First-principles data

At the PET-OMat-S (machine-learned potential) level, Sn$_{4}$CuAg$_{4}$Au (Pm, no. 6) (2 GPa) shows a volume of 21.4 Å³ per atom. At the PET-MAD-S 1.6 (machine-learned potential) level, W$_{5}$MoSrS$_{8}$ (P1, no. 1) (10 GPa) shows a volume of 17.2 Å³ per atom. At the PET-OMat-S (machine-learned potential) level, CdSn$_{5}$Te$_{6}$ (C2/m, no. 12) shows a volume of 32.2 Å³ per atom. According to DFT-LDA, VNa$_{3}$Te$_{4}$ (R3m, no. 160) (4.5 GPa) has a volume of 24.4 Å³ per atom.